intermetallic Mg₃Au₆In [P2₁/m, no. 11] | r2SCAN | electrons per atom (filled shells, Au 5d): 9.8 | band centre from the Fermi level (filled shells, Au 5d): -4.87 eV | electrons per atom (filled shells, In 5s): 1.4 | band centre from the Fermi level (filled shells, In 5s): -6.04 eV | electrons per atom (filled shells, In 5p): 2.7 | band centre from the Fermi level (filled shells, In 5p): -3.95 eV
strontium manganese niobium oxide Sr₃Mn₂NbO₉ [P3̄m1, no. 164] | r2SCAN+U | mean electron effective mass: 0.88 m_e